First-principles data

| formula | space group | theory | ΔH<sub>f</sub> [eV/atom] |
|---|---|---|---|
| Cs4GeSi2Te6 | P1 | r²SCAN | -0.75 |
| LiPt<sub>2</sub>Zr | Fm-3m, #225 | r²SCAN | -0.95 |
| As<sub>3</sub>AuCa<sub>3</sub>Pt<sub>2</sub> | P-6m2, #187 | PBEsol | -0.96 |
| B<sub>2</sub>PTiV | R3m, #160 | r²SCAN | -0.84 |
| BaGa2Te4 | I422 | r²SCAN+rVV10 | -0.93 |
| Br<sub>4</sub>Ca<sub>3</sub>F<sub>4</sub>Sr | P4mm, #99 | vdW-DF3-opt2 | -3.15 |
| BaCu<sub>2</sub>Ge<sub>2</sub> | I4/mmm, #139 | r²SCAN | -0.34 |
| Na3LuTiO5 | C2 | HSE06 | -2.61 |
| BePtZn | F-43m, #216 | r²SCAN | -0.26 |
| Li<sub>3</sub>Sn | P3m1, #156 | r²SCAN | -0.42 |
| Br<sub>6</sub>Ra<sub>2</sub>Sr | P-62m, #189 | r²SCAN+rVV10 | -2.49 |
| Ga<sub>2</sub>Li<sub>2</sub>Pd | I4<sub>1</sub>/amd, #141 | PBE | -0.41 |
| BiBTeO5 | P1 | r²SCAN+rVV10 | -1.62 |
| N<sub>2</sub>SeZr<sub>2</sub> | P6<sub>3</sub>/mmc, #194 | r²SCAN+rVV10 | -1.95 |
| HfKLiSe<sub>3</sub> | Cmcm, #63 | r²SCAN | -1.55 |
| GaGeMgN<sub>3</sub> | P2<sub>1</sub>, #4 | HSE06 | -0.60 |